Computed values

Mg3Ti2O7 in Cmc21
functional: DFT-r2SCAN
remark: without LO-TO splitting
highest zone-center phonon frequency: 776 cm⁻¹

Ge$_{2}$O$_{7}$SrZr in C2, #5, electrons
functional: r2SCAN with spin–orbit coupling
Seebeck coefficient at 600 K (doping 1e+18 per cm³): -494 μV/K
Seebeck coefficient at 600 K (doping 1e+19 per cm³): -299 μV/K
Seebeck coefficient at 600 K (doping 1e+20 per cm³): -126 μV/K
Seebeck coefficient at 600 K (doping 1e+21 per cm³): -42 μV/K

N$_{2}$O$_{11}$Sr$_{2}$Ti$_{6}$ in Cm, #8
functional: DFT-r2SCAN
largest shear thickness coupling k2: 2.2 %
largest clamped film e31f: 0.92 C/m²
largest harvesting figure: 2.9 GPa

DyIr2Si2 in I4/mmm
functional: DFT-r2SCAN
root mean square Fermi speed: 0.57 ×10⁶ m/s
coupling weighted logarithmic mean phonon energy: 19 meV
coupling weighted root mean square phonon energy: 29 meV
lambda times mean square phonon energy: 290 meV²
phonon energy below which half of lambda lies: 14 meV
highest phonon energy: 62 meV